| Formula | Space group | Case | Functional | Remark | Result | experiment |
|---|---|---|---|---|---|---|
| monoclinic Ge3BiGaTe6 | Cm | - | rVV10 | - | length of lattice vector a 7.373 Å; b-axis length 4.265 Å; c-axis length 21.60 Å | - |
| monoclinic Ti4CuSi4 | C2/m | - | r2SCAN meta-GGA | - | formation energy -0.7 eV atom⁻¹ | - |
| VSn2PtSe8 | P2/m | Cl substituting for Se (next to 1 Pt and 2 Sn), 1 in 16 | HSE03 | - | total spin magnetic moment of the cell 3.292 μB; maximum local spin moment 1.905 μB | - |
| tetragonal Rh4Al | I4/m | - | HSE06 hybrid DFT | - | DOS within ~0.2 eV of E_F 0.675 states/eV per atom | - |
| Zr3Ta3Ir2 | R32 | - | DFT (PBEsol) | - | DOS within ~0.4 eV of E_F 0.799 states/eV per atom; ΔE_mix vs. Pm-3n Zr3Ir and Pm-3n Ta3Ir 51.15 meV atom⁻¹ | - |
| Al2SiO5 | Pnnm | Bi substituting for Si, 1 in 4 | DFT (PBEsol) | - | calculated widest gap in the density of states around E_F 3.014 eV; calculated occupied-unoccupied gap 0.000 eV | undoped Al2SiO5 (andalusite, Pnnm): band gap 9.2 eV (300 K, normal-incidence specular reflectance) |
| tetragonal ordered Ge0.2Si0.8 | I41/a | As on the Ge site (As_Ge), on 1 of 8 sublattice sites | HSE06 hybrid DFT | doubtful: it includes the strain energy of another functional's geometry | substitutional energy 0.6 eV | - |
| tetragonal ordered Hf0.8Zr0.2C | I4/mmm | - | DFT (PBEsol) | - | single-crystal elastic constant C33 532.0 GPa; single-crystal elastic constant C44 170.8 GPa; polycrystalline Poisson's ratio ν (Hill average) 0.198; aggregate compressional wave velocity V_P 6.516 km s⁻¹; S-wave velocity of the polycrystalline material 3.998 km s⁻¹; Debye temperature (elastic) 568.8 K | - |
| orthorhombic Nb4Mo3Rh | Pmmm | W on the Nb site (W_Nb) (next to 4 Mo and 4 Rh), on 1 of 16 sublattice sites | r2SCAN meta-GGA | - | substitutional energy 0.8 eV | - |
| Hf4NbZn5 | P4/mmm | (101) surface, 6.5 Å film | BEEF-vdW | - | work function φ 4.2 eV | - |
| D019 MoCo3 | P63/mmc | Re on the Mo site (Re_Mo), doped with 16.7% rhenium | r2SCAN meta-GGA | - | DOS within ~0.4 eV of E_F 0.752 states/eV per atom; spin polarization ratio near the Fermi energy 4.81 %; total spin magnetic moment of the cell 11.58 μB; maximum local spin moment 0.898 μB | - |
| Rb3CoH6 | Fm-3m | (110) surface, 6.0 Å film | r2SCAN meta-GGA | - | ionization energy 2.3 eV | - |